DFT results

cubic SrSnO3 (Pm-3m), +2% uniaxial strain along [001], other dimensions held by HSE06@PBE => calculated energy band gap 2.4 eV; vs measured: unstrained SrSnO3 (perovskite, Pnma): optical gap 4.06 eV
K2TaNbO6 (Fm-3m) by GGA-PBEsol => calculated energy band gap 1.8 eV; vs measured: KTa0.5Nb0.5O3 (alloy): band gap 3.6 eV
Pb4S3Se (R-3m), -1.6% uniaxial strain parallel to [0001] by GGA-PBEsol => calculated energy band gap 0.0 eV
TiO2 (P4_2/nmc) by PBE+SOC => calculated energy band gap 2.5 eV; vs measured: TiO2 (anatase, I41/amd): band gap 3.2 eV (bulk)
InCu7O4 (C2/m), +0.75% biaxial strain in the (001) plane by GGA-PBE => calculated energy band gap 0.5 eV
rock-salt LaS by r2SCAN meta-GGA => calculated energy band gap 0.0 eV; vs measured: band gap 0 eV (a metal, no gap)
Ti3Ta5C4 (P3m1) by r2SCAN meta-GGA => calculated energy band gap 0.0 eV
ZrSiC2 (P3m1), on the lattice of TaSiC2 by GGA-PBEsol => calculated energy band gap 0.5 eV
ScGaN2 (P3m1), +5.4% shear strain between [11-20] and [0001] by B3LYP => calculated energy band gap 4.0 eV
Zn2Cd2Se3Te (P3m1) by TASK => calculated energy band gap 1.9 eV
Ga2S3 (R-3c) by HSE06 hybrid DFT => calculated energy band gap 1.3 eV; vs measured: Ga2S3 (Cc): band gap 3.2 eV
HfZr3O8 (Amm2), under biaxial strain of +1.5% in the (001) plane, other dimensions fixed by DFT-LDA => calculated energy band gap 3.8 eV